| Formula | Space group | Method | Result |
|---|---|---|---|
| Mn-Cu-Ga compound MnCuGa | P6̄2m | DFT (r2SCAN) | largest sphere-integrated spin magnetisation 3.81 μ_B |
| FrKAuSb (francium potassium gold antimonide) | P2₁/m | r2SCAN+rVV10 shifted to the HSE06 gap | long-wavelength refractive index 2.74; electronic dielectric constant 7.50; index of refraction at 589 nm 3.51; long-wavelength birefringence 0.467; optical birefringence at 589 nm 1.004; direct absorption onset at α = 1 μm⁻¹ 1.88 eV |
| Zn2InPN4 | Pmn21 | DFT (r2SCAN) | single-crystal elastic constant C44 70.2 GPa; single-crystal elastic constant C55 84.3 GPa; single-crystal elastic constant C66 91.4 GPa |
| Ba2RhIrSn4 | Amm2 | DFT (r2SCAN) | barium 5d density of states at the Fermi energy per eV per barium atom 0.36; rhodium 4d density of states at the Fermi energy per eV per rhodium atom 0.47; iridium 5d density of states at the Fermi energy per eV per iridium atom 0.50; tin 5s density of states at the Fermi energy per eV per tin atom 0.041; tin 5p density of states at the Fermi energy per eV per tin atom 0.35 |
| C₁₇H₁₃ClFNO₃ | P1̄ | r2SCAN+rVV10 | conduction-band effective mass at 2° to the b direction 4.5 m0 |
| Ta-Fe-Pt compound TaFe₂Pt₉ | P4/mmm | DFT (r2SCAN) | largest sphere-integrated spin magnetisation 3.61 μ_B |
| Sr2IrCu3Ge4 | P-4m2 | DFT (r2SCAN) | unscreened Drude plasma energy 5.09 eV; lowest principal unscreened plasma frequency 2.73 eV; lowest plasmon frequency 14.40 eV; LSPR quality factor −ε′/ε″ (λ = 633 nm) 0.91; αs (opaque sample) 36 %; visible transmittance T_vis at a film thickness of 10 nm 44 % |
| Sc-Mo-Fe compound ScMo₃Fe₈ | P3m1 | DFT (r2SCAN) | rigidity modulus 93.5 GPa; Young's modulus E 238 GPa; Poisson's coefficient ν 0.27; density 8.08 g/cm3; bulk modulus of elasticity 173 GPa; AU 0.08 |